Simulation summary

- monoclinic WCo₂Sr₃O₉ (C2/m): r2SCAN+U shifted to the HSE06 gap static refractive index n(0) 2.28, clamped-ion dielectric permittivity ε(∞) 5.19, n at 589 nm 2.44, Δn(λ → ∞) 0.019, birefringence (λ = 589 nm) 0.068, threshold energy for direct absorption of 1 per micrometer 2.62 eV
- orthorhombic Ca₇SiN₆ (Pbcn): r2SCAN shifted to the HSE06 gap static refractive index n(0) 2.28, clamped-ion dielectric permittivity ε(∞) 5.20, n at 589 nm 2.41, Δn(λ → ∞) 0.019, birefringence (λ = 589 nm) 0.029, Abbe number (νd) 13
- tetragonal Yb₂Ba₃O₅Te (P4/mmm): r2SCAN shifted to the HSE06 gap static refractive index n(0) 2.03, clamped-ion dielectric permittivity ε(∞) 4.12, n at 589 nm 2.10, Δn(λ → ∞) 0.026, birefringence (λ = 589 nm) 0.035, Abbe number (νd) 15
- rhombohedral Eu₂SBr₂ (R-3m): r2SCAN+rVV10 shifted to the HSE06 gap static refractive index n(0) 2.30, clamped-ion dielectric permittivity ε(∞) 5.28, n at 589 nm 2.48, Δn(λ → ∞) 0.289, birefringence (λ = 589 nm) 0.083, threshold energy for direct absorption of 1 per micrometer 1.94 eV
- Tl5Se2I (I4/mcm): r2SCAN+rVV10 shifted to the HSE06 gap static refractive index n(0) 3.36, clamped-ion dielectric permittivity ε(∞) 11.3, n at 589 nm 4.27, Δn(λ → ∞) 0.066, birefringence (λ = 589 nm) 0.607, threshold energy for direct absorption of 1 per micrometer 1.18 eV
- Y2MgCoO6 (P21/c): r2SCAN+U shifted to the HSE06 gap static refractive index n(0) 2.26, clamped-ion dielectric permittivity ε(∞) 5.09, n at 589 nm 2.39, Δn(λ → ∞) 0.032, birefringence (λ = 589 nm) 0.042, Abbe number (νd) 10
- orthorhombic VPaAgS₄ (Imma): r2SCAN shifted to the HSE06 gap static refractive index n(0) 2.84, clamped-ion dielectric permittivity ε(∞) 8.07, n at 589 nm 3.33, Δn(λ → ∞) 0.200, birefringence (λ = 589 nm) 0.406, threshold energy for direct absorption of 1 per micrometer 1.67 eV
- monoclinic CuPSe₄ (C2/c): r2SCAN+rVV10 shifted to the HSE06 gap static refractive index n(0) 3.00, clamped-ion dielectric permittivity ε(∞) 8.98, n at 589 nm 3.41, Δn(λ → ∞) 0.711, birefringence (λ = 589 nm) 1.470, threshold energy for direct absorption of 1 per micrometer 1.40 eV